Calculated properties

At the r²SCAN level, B2NP in P3m1 (under biaxial strain of +3% in the (10-10) plane) shows a strain energy per atom of 27.05 meV/atom and an average of the two in-plane principal stresses (tension taken as positive) of 15.79 GPa.

According to PBEsol, ordered ZnS0.5Se0.5 in R3m ((0001)-plane biaxial strain: +2%, cell clamped out of plane) has a strain energy per atom of 6.911 meV/atom and an average of the two in-plane principal stresses (tension taken as positive) of 3.152 GPa.

According to r2SCAN+D4, InSiS3 in P-31m (-1% biaxial strain in the (0001) plane) has a strain energy per atom of 2.296 meV/atom and an average of the two in-plane principal stresses (tension taken as positive) of -1.698 GPa.

At the PBEsol level, ordered Cd0.8Zn0.2S0.2Te0.8 in R3m ((11-20)-plane biaxial strain: -1.5%, cell clamped out of plane) shows a strain energy per atom of 4.683 meV/atom and an average of the two in-plane principal stresses (tension taken as positive) of -1.669 GPa.

According to r2SCAN+D3(BJ), InAlSe2Te in Cm (+1.6% biaxial strain in the (001) plane) has a strain energy per atom of 4.939 meV/atom and an average of the two in-plane principal stresses (tension taken as positive) of 1.863 GPa.

According to B3LYP, Ga3AlNAs3 in Pm ((001)-plane biaxial strain: +1%, cell clamped out of plane) has a strain energy per atom of 2.512 meV/atom and an average of the two in-plane principal stresses (tension taken as positive) of 1.861 GPa.

According to PBEsol, HfRuIrAl in F-43m (under uniaxial strain of +2% in the [111] direction) has a strain energy per atom of 5.288 meV/atom and a uniaxial stress (+ tensile, − compressive) of 5.694 GPa.

At the PBEsol level, Pb4SnSTe4 in R-3m (under biaxial strain of +1% in the (10-10) plane) shows a strain energy per atom of 1.451 meV/atom and an average of the two in-plane principal stresses (tension taken as positive) of 0.736 GPa.

At the PBEsol level, LiCu3TiTe4 in P-43m (under biaxial strain of +1.5% in the (111) plane) shows a strain energy per atom of 1.983 meV/atom and an average of the two in-plane principal stresses (tension taken as positive) of 0.875 GPa.

According to LDA, GeSb2Se4 in R-3m (under uniaxial strain of -1.5% in the [0001] direction) has a strain energy per atom of 0.906 meV/atom and a uniaxial stress (+ tensile, − compressive) of -0.814 GPa.

According to PET-OMat-S (machine-learned potential), Co2C in Pnnm (under biaxial strain of -2.25% in the (001) plane) has a strain energy per atom of 12.01 meV/atom and an average of the two in-plane principal stresses (tension taken as positive) of -9.759 GPa.

At the optB88-vdW level, rhombohedral WS2 (under uniaxial strain of -1.6% in the [1-100] direction) shows a strain energy per atom of 3.415 meV/atom and a uniaxial stress (+ tensile, − compressive) of -3.771 GPa.

At the PBEsol level, Mg2Pb3S3Se2 in R-3m (under biaxial strain of -1% in the (10-10) plane) shows a strain energy per atom of 1.515 meV/atom and an average of the two in-plane principal stresses (tension taken as positive) of -1.042 GPa.

At the r²SCAN level, ordered Hg0.4Zn0.6Se0.8Te0.2 in R3m (under biaxial strain of -0.5% in the (0001) plane) shows a strain energy per atom of 0.402 meV/atom and an average of the two in-plane principal stresses (tension taken as positive) of -0.487 GPa.

According to PET-OMat-S (machine-learned potential), ordered MgS0.2Se0.8 in Immm (under uniaxial strain of +1.2% in the [010] direction) has a strain energy per atom of 0.911 meV/atom and a uniaxial stress (+ tensile, − compressive) of 1.160 GPa.

According to r2SCAN+SOC, MgCd7SSe7 in P3m1 (-1% biaxial strain in the (0001) plane) has a strain energy per atom of 1.485 meV/atom and an average of the two in-plane principal stresses (tension taken as positive) of -0.853 GPa.